DFT results

r2SCAN run on PtCuBe2 (space group P4/mmm) finished: enthalpy of formation = -0.4 eV per atom
r2SCAN+U run on VOF (space group Pca2_1, #29) finished: enthalpy of formation = -2.8 eV per atom